CoCu<sub>2</sub>B<sub>2</sub>O<sub>6</sub>(10-2) slab [P2<sub>1</sub>/c, #14], O-terminated, with O and Cu<sub>2</sub>CoBO<sub>2</sub> beneath by r²SCAN+U -> out-of-plane displacement of outer oxygen atoms (positive away from the slab centre) -0.11 Å
Cd<sub>2</sub>SiO<sub>4</sub>(111) slab [Fddd, #70], Cd-terminated, with O beneath by DFT-r2SCAN -> out-of-plane displacement of outer cadmium atoms (positive away from the slab centre) -0.32 Å
C<sub>12</sub>H<sub>12</sub>CdI<sub>2</sub>N<sub>6</sub>(010) slab [P-1, #2], H-terminated, with C and NH<sub>2</sub> beneath by r²SCAN+rVV10 -> out-of-plane displacement of outer hydrogen atoms (positive away from the slab centre) 0.01 Å
FeNa<sub>4</sub>O<sub>4</sub>(1-12) slab [P-1, #2], terminated by O (out of Na<sub>4</sub>O<sub>4</sub>), with Na (out of Na<sub>2</sub>FeO<sub>2</sub>), NaFeO<sub>2</sub> (out of Na<sub>2</sub>FeO<sub>2</sub>), Na<sub>4</sub>O<sub>3</sub> (out of Na<sub>4</sub>O<sub>4</sub>) and Na<sub>2</sub>FeO<sub>2</sub> beneath by r²SCAN+U -> out-of-plane displacement of outer oxygen atoms (positive away from the slab centre) -0.18 Å
Cs2RbBiF6 [Fm-3m], (100) surface, ending in half a plane of Cs over F by DFT-r2SCAN -> out-of-plane displacement of outer cesium atoms (positive away from the slab centre) -0.68 Å
Cr<sub>2</sub>Cs<sub>3</sub>Br<sub>9</sub>(0001) slab [P6<sub>3</sub>/mmc, #194], Cs-terminated, with 3 Br beneath by r²SCAN+U+rVV10 -> out-of-plane displacement of outer cesium atoms (positive away from the slab centre) -0.14 Å
Sc<sub>3</sub>AsSe<sub>2</sub>(001) slab [Immm, #71], Se-terminated, with Sc beneath by DFT-r2SCAN -> out-of-plane displacement of outer selenium atoms (positive away from the slab centre) 0.08 Å
Al<sub>4</sub>CdO<sub>7</sub>(111) slab [C2/c, #15], Cd-terminated, with Al beneath by DFT-r2SCAN -> out-of-plane displacement of outer cadmium atoms (positive away from the slab centre) -0.09 Å
Ni4Ge3Si [P21/m], (001) surface, ending in Ge over Ni and Ni by DFT-r2SCAN -> out-of-plane displacement of outer germanium atoms (positive away from the slab centre) -0.08 Å
Sn<sub>2</sub>CoO<sub>5</sub>(110) slab [Cmcm, #63], terminated by 2 O, with O beneath by r²SCAN+U -> out-of-plane displacement of outer oxygen atoms (positive away from the slab centre) -0.03 Å
SrAg2MnV2O8 [C2/c], (10-2) surface, ending in O over O, O and V by r²SCAN+U -> out-of-plane displacement of outer oxygen atoms (positive away from the slab centre) -0.40 Å
Ga2AlSb3 [I-4m2], (100) surface, ending in Ga2AlSb3 over Ga2AlSb3 by r²SCAN+rVV10 -> out-of-plane displacement of outer gallium atoms (positive away from the slab centre) -0.51 Å, out-of-plane displacement of outer aluminum atoms (positive away from the slab centre) -0.49 Å, out-of-plane displacement of outer antimony atoms (positive away from the slab centre) 0.27 Å